Relaxed structures from a DFT study of these cases:
- S in place of one Mo atom 1.2 Å below the Si-terminated hexagonal MoSi2(10-11) surface
- S in place of one Mo atom 1.7 Å below the Si-terminated hexagonal MoSi2(10-11) surface
- S in place of one Mo atom 2.4 Å below the Si-terminated hexagonal MoSi2(10-11) surface
- S in place of one Mo atom 4.6 Å below the Si-terminated hexagonal MoSi2(10-11) surface

They can include metastable forms, forms that only their symmetry keeps from distorting, and reference structures, such as a clean host or a free molecule. Many lattices were held, and may come from another functional. Learned potentials proposed many of the starting structures, and made any amorphous part.

A slab (17 Mo, 1 S and 40 Si atoms), relaxed in rev-vdW-DF2 with the first 18 atoms held:
58
Lattice="8.0505 0 0 -2.6412 8.8361 0 0 0 23.8" pbc="T T F"
Si 4.406 2.539 5.5
Si 6.859 3.272 5.518
Si 3.085 6.957 5.5
Si 5.538 7.69 5.518
Si 1.932 0.578 6.096
Si 0.611 4.996 6.096
Mo 4.406 0.114 6.648
Si 6.879 0.835 6.639
Mo 3.085 4.532 6.648
Si 5.559 5.253 6.639
Mo 0.622 2.592 7.217
Mo -0.699 7.01 7.217
Si 3.085 2.107 7.795
Mo 5.548 2.862 7.786
Si 1.764 6.525 7.795
Mo 4.228 7.28 7.786
Si 0.632 0.189 8.338
Si -0.689 4.607 8.338
Si 5.502 0.472 8.892
Si 1.746 4.176 8.863
Si 4.181 4.896 8.892
Si 0.429 8.589 8.866
Si 7.314 2.177 9.5
Si 5.983 6.605 9.506
Si 2.89 6.86 10.041
Mo 1.734 1.72 10.097
Si 4.207 2.439 10.051
Mo 0.399 6.135 10.058
Mo 5.977 4.216 10.618
Mo 4.675 8.629 10.614
Mo 4.192 0.032 11.158
Si 0.38 3.709 11.193
Mo 2.845 4.456 11.168
Si -0.908 8.126 11.215
Si 5.985 1.771 11.729
Si 4.641 6.224 11.782
Si -0.964 5.785 12.316
Si 0.387 1.304 12.424
Si 2.827 2.125 12.436
Si 1.494 6.512 12.359
Si 4.65 3.838 12.898
Si 3.279 8.21 12.974
Mo -0.985 3.314 13.42
Si 1.489 4.034 13.449
Mo -2.265 7.772 13.409
Si 0.128 8.526 13.532
Mo 4.642 1.369 14.005
Mo 3.302 5.808 14.035
Mo 0.129 6.012 14.532
Si 7.108 1.001 14.555
Si 5.672 5.165 14.809
Si 3.181 3.242 15.055
Si 1.889 7.809 15.125
Si 4.409 7.697 15.723
Si 5.838 2.935 15.809
Si 0.057 3.765 15.822
Si -1.412 7.163 15.95
S 1.745 2.528 16.525

A slab (17 Mo, 1 S and 40 Si atoms), relaxed in rev-vdW-DF2 with the first 18 atoms held:
58
Lattice="8.0505 0 0 -2.6412 8.8361 0 0 0 23.8" pbc="T T F"
Si 4.406 2.539 5.5
Si 6.859 3.272 5.518
Si 3.085 6.957 5.5
Si 5.538 7.69 5.518
Si 1.932 0.578 6.096
Si 0.611 4.996 6.096
Mo 4.406 0.114 6.648
Si 6.879 0.835 6.639
Mo 3.085 4.532 6.648
Si 5.559 5.253 6.639
Mo 0.622 2.592 7.217
Mo -0.699 7.01 7.217
Si 3.085 2.107 7.795
Mo 5.548 2.862 7.786
Si 1.764 6.525 7.795
Mo 4.228 7.28 7.786
Si 0.632 0.189 8.338
Si -0.689 4.607 8.338
Si 5.502 0.48 8.882
Si 1.748 4.168 8.875
Si 4.177 4.901 8.891
Si 0.428 8.592 8.868
Si 7.308 2.184 9.504
Si 5.981 6.594 9.508
Si 2.889 6.853 10.046
Mo 1.728 1.712 10.078
Si 4.202 2.438 10.051
Mo 0.418 6.138 10.081
Mo 5.973 4.21 10.587
Mo 4.649 8.636 10.632
Mo 4.193 0.027 11.168
Si 0.385 3.705 11.225
Mo 2.845 4.485 11.191
Si -0.927 8.115 11.195
Si 5.94 1.797 11.739
Si 4.649 6.184 11.764
Si -0.963 5.75 12.331
Si 0.314 1.368 12.35
Si 2.779 2.107 12.387
Si 1.586 6.408 12.435
Si 3.336 8.233 12.956
Si 4.464 3.903 13.154
Mo 6.992 3.352 13.382
Mo -2.252 7.729 13.395
Si 0.194 8.438 13.422
Si 1.485 4.11 13.555
Mo 4.628 1.367 13.994
Mo 1.368 1.689 14.556
Mo 0.141 6.052 14.572
Si 5.771 5.437 14.817
Si 7.039 0.741 14.867
Si 3.286 3.242 15.27
Si 1.327 8.373 15.559
Si 5.737 3.013 15.742
Si 0.045 3.633 15.721
Si -1.121 8.223 15.773
Si 4.689 7.307 15.878
S 2.253 6.506 16.059

A slab (17 Mo, 1 S and 40 Si atoms), relaxed in rev-vdW-DF2 with the first 18 atoms held:
58
Lattice="8.0505 0 0 -2.6412 8.8361 0 0 0 23.8" pbc="T T F"
Si 4.406 2.539 5.5
Si 6.859 3.272 5.518
Si 3.085 6.957 5.5
Si 5.538 7.69 5.518
Si 1.932 0.578 6.096
Si 0.611 4.996 6.096
Mo 4.406 0.114 6.648
Si 6.879 0.835 6.639
Mo 3.085 4.532 6.648
Si 5.559 5.253 6.639
Mo 0.622 2.592 7.217
Mo -0.699 7.01 7.217
Si 3.085 2.107 7.795
Mo 5.548 2.862 7.786
Si 1.764 6.525 7.795
Mo 4.228 7.28 7.786
Si 0.632 0.189 8.338
Si -0.689 4.607 8.338
Si 5.498 0.478 8.891
Si 1.748 4.171 8.877
Si 4.179 4.902 8.893
Si 0.423 8.591 8.872
Si 7.307 2.186 9.506
Si 5.977 6.601 9.518
Si 4.209 2.433 10.043
Si 2.877 6.86 10.048
Mo 1.731 1.722 10.069
Mo 0.405 6.135 10.068
Mo 5.969 4.201 10.61
Mo 4.661 8.629 10.619
Mo 4.173 0.037 11.178
Si 0.395 3.707 11.235
Mo 2.841 4.489 11.193
Si -0.913 8.118 11.234
Si 4.645 6.194 11.747
Si 5.941 1.784 11.754
Si 0.349 1.369 12.318
Si -0.931 5.776 12.294
Si 2.789 2.08 12.376
Si 1.567 6.424 12.452
Si 4.513 3.848 13.047
Si 3.269 8.175 12.999
Mo 7.036 3.329 13.402
Mo 5.739 7.715 13.409
Si 1.545 4.154 13.592
Si 0.159 8.475 13.569
Mo 4.631 1.382 14.032
Mo 1.411 1.674 14.548
Mo 0.082 6.043 14.542
Si 7.088 0.903 14.57
Si 5.71 5.451 14.605
Si 3.29 3.225 15.138
Si 2.051 7.597 15.073
Si 5.899 2.783 15.838
Si 0.096 3.667 15.757
Si -1.102 8.079 15.782
Si 4.561 7.777 15.899
S 4.524 4.68 16.401

A slab (17 Mo, 1 S and 40 Si atoms), relaxed in rev-vdW-DF2 with the first 18 atoms held:
58
Lattice="8.0505 0 0 -2.6412 8.8361 0 0 0 23.8" pbc="T T F"
Si 4.406 2.539 5.5
Si 6.859 3.272 5.518
Si 3.085 6.957 5.5
Si 5.538 7.69 5.518
Si 1.932 0.578 6.096
Si 0.611 4.996 6.096
Mo 4.406 0.114 6.648
Si 6.879 0.835 6.639
Mo 3.085 4.532 6.648
Si 5.559 5.253 6.639
Mo 0.622 2.592 7.217
Mo -0.699 7.01 7.217
Si 3.085 2.107 7.795
Mo 5.548 2.862 7.786
Si 1.764 6.525 7.795
Mo 4.228 7.28 7.786
Si 0.632 0.189 8.338
Si -0.689 4.607 8.338
Si 5.494 0.474 8.895
Si 1.763 4.181 8.856
Si 4.192 4.891 8.901
Si 0.428 8.588 8.86
Si 7.287 2.176 9.528
Si 5.976 6.603 9.504
Si 4.202 2.439 10.042
Mo 1.726 1.721 10.063
Mo 0.406 6.133 10.059
Si 2.882 6.858 10.051
Mo 4.635 8.629 10.618
Mo 5.954 4.223 10.674
Si 0.426 3.741 11.099
Mo 4.169 0.038 11.173
Mo 2.847 4.481 11.216
Si -0.884 8.045 11.187
Si 5.895 1.813 11.824
Si 4.651 6.215 11.766
Si 0.56 1.12 12.218
Si 2.861 2.157 12.378
Si -0.956 5.766 12.384
Si 1.532 6.524 12.393
Si 4.724 3.836 13
Si 3.325 8.297 12.984
S -0.304 2.869 13.182
Mo -2.265 7.769 13.399
Si 0.196 8.495 13.514
Si 1.643 4.191 13.636
Mo 4.617 1.384 14.025
Mo 3.42 5.864 14.084
Mo 1.416 1.738 14.527
Mo 0.212 6.13 14.567
Si 7.08 0.776 14.939
Si 5.866 5.49 14.861
Si 2.012 7.807 15.159
Si 3.292 3.348 15.273
Si 5.814 3.125 15.465
Si 0.259 3.79 15.765
Si -1.126 8.088 15.755
Si 4.575 7.44 15.856

A slab (17 Mo, 1 S and 40 Si atoms), relaxed in rev-vdW-DF2 with the first 18 atoms held:
58
Lattice="8.0505 0 0 -2.6412 8.8361 0 0 0 23.8" pbc="T T F"
Si 4.406 2.539 5.5
Si 6.859 3.272 5.518
Si 3.085 6.957 5.5
Si 5.538 7.69 5.518
Si 1.932 0.578 6.096
Si 0.611 4.996 6.096
Mo 4.406 0.114 6.648
Si 6.879 0.835 6.639
Mo 3.085 4.532 6.648
Si 5.559 5.253 6.639
Mo 0.622 2.592 7.217
Mo -0.699 7.01 7.217
Si 3.085 2.107 7.795
Mo 5.548 2.862 7.786
Si 1.764 6.525 7.795
Mo 4.228 7.28 7.786
Si 0.632 0.189 8.338
Si -0.689 4.607 8.338
Si 5.497 0.473 8.901
Si 1.742 4.174 8.873
Si 4.182 4.89 8.893
Si 0.426 8.591 8.87
Si 7.299 2.174 9.493
Si 5.983 6.615 9.519
Si 2.894 6.865 10.046
Mo 1.721 1.716 10.08
Si 4.221 2.418 10.053
Mo 0.398 6.136 10.053
Mo 4.663 8.633 10.632
Mo 5.962 4.204 10.661
Mo 4.201 0.028 11.162
Si 0.365 3.694 11.193
Mo 2.84 4.464 11.173
Si -0.91 8.126 11.227
Si 4.666 6.166 11.765
Si 5.966 1.842 11.872
Si 0.34 1.383 12.371
Si 2.797 2.098 12.367
Si -0.96 5.742 12.361
Si 1.516 6.501 12.368
Si 4.691 3.756 12.932
Si 3.3 8.249 12.976
Mo -2.301 7.766 13.373
Si 1.473 4.075 13.469
Si 0.155 8.465 13.519
Mo 4.548 1.321 13.997
Mo 3.438 5.726 14.02
Mo 0.192 6.058 14.514
Mo 1.43 1.681 14.552
Si 7.123 0.88 14.798
Si 5.828 5.55 14.989
Si 3.297 3.35 15.097
Si 2.014 7.697 15.125
Si 0.293 3.72 15.592
Si 4.476 7.477 15.777
Si -1.14 7.995 15.772
Si 5.459 1.914 16.232
S 6.224 3.927 16.689

A slab (17 Mo, 1 S and 40 Si atoms), relaxed in rev-vdW-DF2 with the first 18 atoms held:
58
Lattice="8.0505 0 0 -2.6412 8.8361 0 0 0 23.8" pbc="T T F"
Si 4.406 2.539 5.5
Si 6.859 3.272 5.518
Si 3.085 6.957 5.5
Si 5.538 7.69 5.518
Si 1.932 0.578 6.096
Si 0.611 4.996 6.096
Mo 4.406 0.114 6.648
Si 6.879 0.835 6.639
Mo 3.085 4.532 6.648
Si 5.559 5.253 6.639
Mo 0.622 2.592 7.217
Mo -0.699 7.01 7.217
Si 3.085 2.107 7.795
Mo 5.548 2.862 7.786
Si 1.764 6.525 7.795
Mo 4.228 7.28 7.786
Si 0.632 0.189 8.338
Si -0.689 4.607 8.338
Si 5.503 0.472 8.895
Si 1.744 4.173 8.879
Si 4.183 4.888 8.89
Si 0.432 8.59 8.867
Si 7.307 2.169 9.478
Si 5.988 6.618 9.507
Si 4.228 2.421 10.047
Si 2.897 6.866 10.037
Mo 1.733 1.717 10.091
Mo 0.406 6.136 10.064
Mo 5.961 4.223 10.648
Mo 4.666 8.637 10.62
Mo 4.209 0.033 11.166
Si 0.347 3.671 11.187
Mo 2.858 4.459 11.19
Si -0.91 8.138 11.206
Si 4.661 6.193 11.745
Si 6.018 1.853 11.844
Si -0.948 5.74 12.333
Si 0.392 1.384 12.372
Si 2.851 2.093 12.373
Si 1.527 6.504 12.356
Si 4.718 3.787 12.911
Si 3.307 8.254 12.968
Si 1.411 4.054 13.377
Mo -2.275 7.763 13.39
Si 0.226 8.437 13.472
Mo 4.625 1.371 13.983
Mo 3.386 5.772 14.038
Mo 0.15 6.032 14.543
Si 7.119 0.952 14.688
Mo 1.564 1.638 14.665
Si 5.759 5.604 14.819
Si 3.332 3.437 15.12
Si 1.953 7.753 15.247
Si 0.651 3.757 15.608
Si 4.462 7.589 15.763
Si -1.216 7.87 15.78
Si 3.489 0.816 16.313
S 4.996 2.515 16.262

A slab (17 Mo, 1 S and 40 Si atoms), relaxed in rev-vdW-DF2 with the first 18 atoms held:
58
Lattice="8.0505 0 0 -2.6412 8.8361 0 0 0 23.8" pbc="T T F"
Si 4.406 2.539 5.5
Si 6.859 3.272 5.518
Si 3.085 6.957 5.5
Si 5.538 7.69 5.518
Si 1.932 0.578 6.096
Si 0.611 4.996 6.096
Mo 4.406 0.114 6.648
Si 6.879 0.835 6.639
Mo 3.085 4.532 6.648
Si 5.559 5.253 6.639
Mo 0.622 2.592 7.217
Mo -0.699 7.01 7.217
Si 3.085 2.107 7.795
Mo 5.548 2.862 7.786
Si 1.764 6.525 7.795
Mo 4.228 7.28 7.786
Si 0.632 0.189 8.338
Si -0.689 4.607 8.338
Si 5.482 0.473 8.908
Si 4.164 4.919 8.934
Si 0.429 8.605 8.86
Si 1.747 4.137 8.973
Si 7.293 2.169 9.501
Si 6 6.608 9.488
Mo 1.72 1.724 10.044
Si 4.192 2.457 10.029
Si 2.868 6.806 10.041
Mo 0.379 6.144 10.087
Mo 5.963 4.193 10.624
Mo 4.651 8.624 10.617
Mo 4.158 0.061 11.179
Si 0.389 3.764 11.158
Si -0.937 8.109 11.239
Si 5.962 1.794 11.734
Si 4.647 6.162 11.731
S 2.612 4.184 12.036
Si 0.351 1.365 12.336
Si 2.777 1.945 12.441
Si -0.96 5.741 12.354
Si 1.411 6.62 12.395
Si 4.757 3.839 12.98
Si 3.293 8.232 12.978
Mo -0.931 3.31 13.403
Mo 5.725 7.739 13.392
Si 0.15 8.456 13.606
Mo 3.306 5.753 13.911
Mo 4.65 1.364 14.041
Si 1.379 4.02 13.96
Mo 1.428 1.604 14.619
Mo 0.126 6.085 14.585
Si 7.09 0.874 14.765
Si 5.777 5.366 14.814
Si 3.335 3.241 15.194
Si 1.987 7.75 15.178
Si 5.782 3.047 15.703
Si 4.463 7.397 15.759
Si -1.235 7.997 15.802
Si 0.02 3.531 15.95

A slab (17 Mo, 1 S and 40 Si atoms), relaxed in rev-vdW-DF2 with the first 18 atoms held:
58
Lattice="8.0505 0 0 -2.6412 8.8361 0 0 0 23.8" pbc="T T F"
Si 4.406 2.539 5.5
Si 6.859 3.272 5.518
Si 3.085 6.957 5.5
Si 5.538 7.69 5.518
Si 1.932 0.578 6.096
Si 0.611 4.996 6.096
Mo 4.406 0.114 6.648
Si 6.879 0.835 6.639
Mo 3.085 4.532 6.648
Si 5.559 5.253 6.639
Mo 0.622 2.592 7.217
Mo -0.699 7.01 7.217
Si 3.085 2.107 7.795
Mo 5.548 2.862 7.786
Si 1.764 6.525 7.795
Mo 4.228 7.28 7.786
Si 0.632 0.189 8.338
Si -0.689 4.607 8.338
Si 5.506 0.428 8.9
Si 1.728 4.174 8.887
Si 4.176 4.915 8.924
Si 0.426 8.603 8.88
Si 7.307 2.157 9.505
Si 6.001 6.603 9.503
Si 4.295 2.38 9.991
Mo 1.769 1.815 10.104
Mo 0.391 6.125 10.096
Si 2.892 6.771 10.06
Mo 5.954 4.182 10.624
Mo 4.682 8.621 10.622
Mo 4.172 0.04 11.205
Si 0.323 3.776 11.163
Si -0.924 8.079 11.257
S 2.595 3.746 11.608
Si 5.964 1.788 11.774
Si 4.572 6.101 11.797
Si 0.34 1.331 12.357
Si -0.964 5.753 12.36
Si 1.513 6.517 12.4
Si 2.823 1.785 12.521
Si 4.724 3.864 13.007
Si 3.309 8.228 13.032
Mo -0.916 3.311 13.397
Mo 5.741 7.712 13.407
Si 0.192 8.389 13.625
Si 1.463 4.02 13.742
Mo 4.691 1.357 14.109
Mo 3.361 5.779 14.087
Mo 1.463 1.591 14.601
Mo 0.166 6.051 14.59
Si 7.127 0.866 14.807
Si 5.826 5.337 14.841
Si 3.311 3.304 15.141
Si 1.992 7.762 15.214
Si 5.865 3.032 15.737
Si 0.135 3.578 15.849
Si 4.52 7.437 15.78
Si -1.174 7.971 15.808
